Calculated properties

[r²SCAN] Ag3AmSe3 [R-3]: plasma energy = 1.15 eV, vF,rms = 1.67 ×10⁵ m/s, ρ0λ product = 67.0 ×10⁻¹⁶ Ω m², smallest intraband plasma frequency = 1.03 eV, largest intraband plasma frequency = 1.36 eV, figure of merit ρλ along the optimal transport axis = 49.3 ×10⁻¹⁶ Ω m²